crystal; system; functional; remark; reaction enthalpy at 298 K [eV]
the reaction Ni(acac)2(g) + 6 NH3(g) → Ni(s) + 6 HCN(g) + 4 CO(g) + 13 H2(g); acac: acetylacetonate; ωB97M-V with measured sublimation enthalpies; this method missed its lab check; 15.00
reaction CoCp2(g) + 10 H2O2(g) → Co(s) + 10 CO2(g) + 15 H2(g); -; ωB97M-V with measured sublimation enthalpies; this method missed its lab check; -29.42
reaction Ru(CH2CHCHCH2)(PhEt)(g) + 4 CH3OH(g) → Ru(s) + 6 C2H4(g) + 4 HCHO(g); PhEt: ethylbenzene; ωB97M-V with measured sublimation enthalpies; this method missed its lab check; 4.68
reaction Ni(iPr-dad)2(g) + 2 SiH3N(CH3)2(g) → NiSi2(s) + 2 iPr-dad(g) + 2 CH3CN(g) + 6 H2(g); iPr-dad: 1,4-diisopropyl-1,4-diazabutadiene; ωB97M-V with measured sublimation enthalpies and rev-vdW-DF2's formation energy of the solid; this method missed its lab check; 1.68
the reaction Cu(hfac)(vtms)(g) + 7 (CH3)2NNH2(g) → Cu(s) + vtms(g) + 7 CH3NCH2(g) + 3 HCN(g) + 2 CO(g) + 13/2 H2(g) + 2 N2(g) + 6 HF(g); hfac: hexafluoroacetylacetonate, vtms: vinyltrimethylsilane, SiC5H12; ωB97M(2) with measured sublimation enthalpies; the same calculation in ωB97M-V missed its lab check; 2.45
gas–solid reaction 1 MoI₄(g) + 10/3 SiH₃CH₃(g) → 1 MoSi₂(s) + 4/3 SiI₃CH₃(g) + 4 H₂(g) + 2 CH₄(g); -; ωB97M-V with measured sublimation enthalpies and rev-vdW-DF2's formation energy of the solid; this method missed its lab check; -5.24
the reaction 5 MoOCl4(g) + 13 SiH4(g) → Mo5Si3(s) + 5 SiCl4(g) + 5 SiO(g) + 26 H2(g); -; CCSD(T) with measured sublimation enthalpies and rev-vdW-DF2's formation energy of the solid; -; -17.82
the reaction Cu(hfac)(cod)(g) + 2 Al(C2H5)3(g) → CuAl(s) + Al(C2H5)2(hfac)(g) + cod(g) + 2 C2H4(g) + 2 C2H6(g); cod: 1,5-cyclooctadiene, hfac: hexafluoroacetylacetonate; ωB97M-V with measured sublimation enthalpies and rev-vdW-DF2's formation energy of the solid; this method missed its lab check; -2.12
the reaction Rh(C2H4)2(acac)(g) + 7/2 N2H4(g) → Rh(s) + 7 HCN(g) + 2 CO(g) + 11 H2(g); acac: acetylacetonate; CCSD(T) with measured sublimation enthalpies; -; 6.28
reaction Ti(CH3)Cl3(g) + 2/3 Si3H8(g) → TiSi2(s) + 2/3 H2(g) + CH4(g) + 3 HCl(g); -; ωB97M-V with measured sublimation enthalpies and rev-vdW-DF2's formation energy of the solid; this method missed its lab check; -0.11
reaction 2/3 Al(CH3)3(g) + MoO2I2(g) → Mo(s) + 2/3 AlI3(g) + 2 CO(g) + 3 H2(g); -; ωB97M(2) with measured sublimation enthalpies; the same calculation in ωB97M-V missed its lab check; 1.28
formation of W(s), 2 BCl₃(g) and 3 H₂(g) from WCl₆(g) and B₂H₆(g); -; CCSD(T) with measured sublimation enthalpies; -; -3.02